Calculated properties

* half-Heusler SnCoTa in F$\bar{4}$3m: r2SCAN static k value 29.5
* Zn$_{3}$SeS$_{2}$ in Cc: r2SCAN static k value 8.9